Simulation summary

Formula, Symmetry, System, Theory, Result
InV7N2, "P4/mmm, no. 123", -, PBEsol+DMFT, max. long-lived d moment (PM state) 0.555 Bohr magnetons; largest instantaneous d-shell magnetic moment 1.949 Bohr magnetons; mass enhancement m*/m 1.462
Ga2MnMo3C2, "P3m1, no. 156", -, PBEsol+DMFT, max. long-lived d moment (PM state) 1.824 Bohr magnetons; largest instantaneous d-shell magnetic moment 2.559 Bohr magnetons
Co3Cu5, Pmm2, -, PBEsol+DMFT, max. long-lived d moment (PM state) 0.974 Bohr magnetons; largest instantaneous d-shell magnetic moment 1.641 Bohr magnetons; mass enhancement m*/m 2.439
BaPdPt2O6, Cmmm, on the lattice of SrPdPt2O6, PBEsol+DMFT, max. long-lived d moment (PM state) 0.010 Bohr magnetons; largest instantaneous d-shell magnetic moment 0.847 Bohr magnetons
CuPt2Co3, "C2/m, no. 12", -, PBEsol+DMFT, max. long-lived d moment (PM state) 1.359 Bohr magnetons; largest instantaneous d-shell magnetic moment 1.804 Bohr magnetons; mass enhancement m*/m 3.145
PtFe2V3, "P3m1, no. 156", -, PBEsol+DMFT, max. long-lived d moment (PM state) 1.598 Bohr magnetons; largest instantaneous d-shell magnetic moment 2.311 Bohr magnetons; mass enhancement m*/m 2.088
Y2MnS4, Fd-3m, +2% uniaxial strain along [001], PBEsol+DMFT, max. long-lived d moment (PM state) 4.750 Bohr magnetons; largest instantaneous d-shell magnetic moment 4.777 Bohr magnetons
CaCrF6, Fm-3m, -, PBEsol+DMFT, max. long-lived d moment (PM state) 1.955 Bohr magnetons; largest instantaneous d-shell magnetic moment 2.193 Bohr magnetons
Cu2PdF5, "C2/m, no. 12", -, PBEsol+DMFT, max. long-lived d moment (PM state) 1.759 Bohr magnetons; largest instantaneous d-shell magnetic moment 1.822 Bohr magnetons
PbMn2N3, Cmcm, -, PBEsol+DMFT, max. long-lived d moment (PM state) 0.398 Bohr magnetons; largest instantaneous d-shell magnetic moment 1.976 Bohr magnetons; mass enhancement m*/m 1.450
Ti2CoS4, "C2/m, no. 12", under an applied pressure of 2 GPa, PBEsol+DMFT, max. long-lived d moment (PM state) 0.803 Bohr magnetons; largest instantaneous d-shell magnetic moment 1.551 Bohr magnetons; mass enhancement m*/m 2.102
Mn2CoFe3, "C2/m, no. 12", under biaxial strain of -1.6% in the (001) plane, PBEsol+DMFT, max. long-lived d moment (PM state) 0.797 Bohr magnetons; largest instantaneous d-shell magnetic moment 2.203 Bohr magnetons; mass enhancement m*/m 1.890
CuCoNiW, "F-43m, no. 216", -, PBEsol+DMFT, max. long-lived d moment (PM state) 0.494 Bohr magnetons; largest instantaneous d-shell magnetic moment 1.501 Bohr magnetons; mass enhancement m*/m 1.494
Al3Ni3Ru2Si2, "Amm2, no. 38", -, PBEsol+DMFT, max. long-lived d moment (PM state) 0.026 Bohr magnetons; largest instantaneous d-shell magnetic moment 1.372 Bohr magnetons; mass enhancement m*/m 1.123
MnPtNi4, Cmmm, -, PBEsol+DMFT, max. long-lived d moment (PM state) 3.691 Bohr magnetons; largest instantaneous d-shell magnetic moment 3.830 Bohr magnetons
Ag2CoSnS4, I-4, +1% biaxial strain in the (001) plane, PBEsol+DMFT, max. long-lived d moment (PM state) 2.778 Bohr magnetons; largest instantaneous d-shell magnetic moment 2.833 Bohr magnetons
Co7Fe, "P-6m2, no. 187", -, PBEsol+DMFT, max. long-lived d moment (PM state) 1.531 Bohr magnetons; largest instantaneous d-shell magnetic moment 2.266 Bohr magnetons; mass enhancement m*/m 2.124
MnLaP2, "R-3m, no. 166", at the lattice parameters of LaTiP2, PBEsol+DMFT, max. long-lived d moment (PM state) 3.207 Bohr magnetons; largest instantaneous d-shell magnetic moment 3.450 Bohr magnetons
ZnFeSr2O6, "Fm-3m, no. 225", under an applied pressure of 9 GPa, PBEsol+DMFT, max. long-lived d moment (PM state) 2.848 Bohr magnetons; largest instantaneous d-shell magnetic moment 3.120 Bohr magnetons
TlTiBr6, "R-3, no. 148", at the lattice parameters of TiInBr6, PBEsol+DMFT, max. long-lived d moment (PM state) 0.000 Bohr magnetons; largest instantaneous d-shell magnetic moment 1.360 Bohr magnetons; mass enhancement m*/m 1.019
RhZn2Ga, P21/m, -1% biaxial strain in the (001) plane, PBEsol+DMFT, max. long-lived d moment (PM state) 0.047 Bohr magnetons; largest instantaneous d-shell magnetic moment 1.089 Bohr magnetons; mass enhancement m*/m 1.056
Pd5Co, "R32, no. 155", under biaxial strain of -2% in the (0001) plane, PBEsol+DMFT, max. long-lived d moment (PM state) 1.895 Bohr magnetons; largest instantaneous d-shell magnetic moment 2.028 Bohr magnetons
Ag8Fe, "I4/mmm, no. 139", -, PBEsol+DMFT, max. long-lived d moment (PM state) 2.786 Bohr magnetons; largest instantaneous d-shell magnetic moment 2.854 Bohr magnetons
HfGa2-type Al2Ti, -, -, PBEsol+DMFT, max. long-lived d moment (PM state) 0.110 Bohr magnetons; largest instantaneous d-shell magnetic moment 1.651 Bohr magnetons; mass enhancement m*/m 1.147